DFT results

Formula & Space group & Case & Theory & Remark & Isotropic ⁶⁹Ga hyperfine coupling a [MHz] & Axial ⁶⁹Ga hyperfine coupling b (A∥ = a + 2b) [MHz] \\
\hline
wurtzite GaN & P63mc & Na on Ga's site, charge 0, spin 1, about Cs symmetry, nucleus: Ga with 4 N at 1.87 to 1.98 Å, 3.96 Å from the atom with the most spin & PBEsol on HSE06 geometries & the isotropic part lacks core polarization & -14.6 & -0.14 \\